First-principles data

* second intermediate species formed when an aqueous HF2⁻ ion breaks the tantalum–oxygen bond of the Ta2O5 model compound TaO(OH)2-OTaO(OH)2, 4 further explicit waters, etchant at 1 mol/L, a path on which the metal first binds the new group; at this point: with the bond whole and a new group other than water on the metal: ωB97M-V/SMD//B3LYP-D4 bond order (Wiberg) of the Ta–O linkage to the departing fragment 1.01, q_IAO(central Ta) 2.04 e, IAO atomic charge on the departing O atom -0.80 e
* gas-phase product complex Ta(N(CH3)2)4(SiH3)·SiH3N(CH3)2 from the silylation Ta(N(CH3)2)5 + Si2H6, singlet spin state: r2SCAN-D4//ωB97X-D3(BJ) (remark: not checked against measurements) relative enthalpy ΔH at 298 K (isolated reactants taken as zero) 10.7 kJ/mol
* α-cristobalite SiO2(101) surface with 4.9 single silanol groups/nm², reaction O-WF5* + HCOOH → O-WF4(O2CH)* + HF (co-reactant's ligand exchange; following O-H* + WF6 → O-WF5* + HF; the grafted W is bonded to one O of the surface), in-plane supercell area of 1.63 nm²: r2SCAN+rVV10 length of the new tungsten–oxygen bond in the reaction product 1.92 Å
* gallium nitride (GaN), complex of substitutional F on the N site and substitutional Ca on the Ga site, most stable geometry for each charge state: HSE06 (remark: not checked against measurements) relaxation volume for q = -1, EF at the VBM 14.4 Å³, charge-state -1 relaxation volume, Fermi level pinned to the conduction band edge 8.3 Å³, strain derivative of the defect formation energy, dE_f/dε, for biaxial tension in the (001) plane, q = -1, EF at the VBM -166 meV/%, minimum ∂E_form/∂ε over orientations, uniaxial tension along [100] with lateral relaxation, charge state -1, Fermi level at Ev -90 meV/%, max. dE_f/dε over orientations (uniaxial stress ∥ [100], tensile ε > 0, q = -1, EF = E_VBM) -22 meV/%
* anatase TiO2:In,Sb (1 In and 1 Sb at Ti sites, 16-formula-unit cell), relaxed to zero stress, lowest-energy configuration sampled, SG P1: DD-PBE0 on r2SCAN+rVV10 geometries (remark: not checked against measurements) theoretical Eg 3.69 eV
* the gas-phase ligand exchange NbF5 + GeH4 → NbHF4 + GeH3F: CCSD(T)//ωB97X-D3(BJ) (remark: not checked against measurements; the saddle lies below the separated products; its basis overbinds saddles with such heavy atoms, so the barrier is probably too low) activation enthalpy ΔH‡ at 298 K for the singlet pathway from isolated reactants 101.2 kJ/mol
* B3-type ZnO:In with cation-site occupancies of 12.5% In and 6.25% compensating vacancies, cell and ions relaxed to zero stress, single Zn39In6O48 SQS cell: r2SCAN+rVV10 (remark: not checked against measurements) unit-cell parameter a 4.559 Å
* CoCp2 adsorbed on chlorinated monoclinic HfO2(-111), with 2.3 terminal Cl and 6.9 bridging Cl per nm², molecular adsorption, coverage 0.76 nm⁻²: RPBE-D3//r2SCAN+rVV10 (remark: not checked against measurements; the gap nearly closes, so it's sensitive to the cell and method) binding energy to the surface (negative if bound) -0.80 eV
* amorphous In-Ga-Zn oxide (In:Ga:Zn = 2:1:3), Zn atom (with a share of the trapped electrons; neighbours O at 1.92, 1.97 and 1.97 Å; nearest metal In at 2.80 Å; 4.25 Å from the defect) at interstitial H (charge -1; as a hydroxyl; nearest metals Zn at 2.5 Å, In at 2.7 Å, Zn at 2.7 Å, Zn at 2.8 Å and In at 3.1 Å): r2SCAN ΔSCF (remark: not checked against measurements; a learned potential made the glass; metals trap two of the electrons, and in HSE06 such forms are almost never as stable as charge +1; includes a lasting rearrangement of the glass; without the cell's charged background, about 0.2 eV higher per unit of positive charge) Zn 2p binding energy relative to the average for zinc in the defect-free film 0.30 eV
* α-tellurium dioxide, substitutional Gd on the Te site: HSE06 (remark: not checked against measurements) lowest thermodynamically stable charge state -1 e
* aqueous cleavage of the Si-Ge bond of Si(OH)2-Ge on an edge of a ten-atom cage cut from silicon and capped with H, as on a (100) face, with Si elsewhere (a cluster model of SiGe) by water, 3 additional explicit water molecules, pure water, associative mechanism: ωB97M-V/C-PCM//B3LYP-D4 (remark: this method missed its lab check) Gibbs free energy of the product complex relative to the separated reactants at 25 °C -56.3 kJ/mol
* amorphous indium gallium oxide with an atomic In:Ga ratio of 2:1, O atom (bonded to 3 In and 1 Ga; 3.58 Å from the defect) at an O vacancy (charge +2; the missing O was bonded to 2 In and 2 Ga; nearest metals In at 1.8 Å, Ga at 2.1 Å, In at 2.2 Å, Ga at 2.6 Å and Ga at 3.4 Å): LAK on r2SCAN geometries (remark: such values missed their lab check; a learned potential made the glass; includes a lasting rearrangement of the glass) ¹⁷O quadrupolar coupling constant C_Q -1.65 MHz